Simulation summary

formula  case  functional  remark  dissolution energy (referenced to the free gas, negative if favorable) [eV]  E_sol(with ZPE) − E_sol(without ZPE) [eV]
non-crystalline SiO2  one CH4 molecule, at one cell's lowest site, centred 3 Å from the nearest atom of the undisturbed glass, closest contact H to O 2.44 Å  r2SCAN+rVV10  not checked against measurements; a learned potential made the glass  -0.26  0.06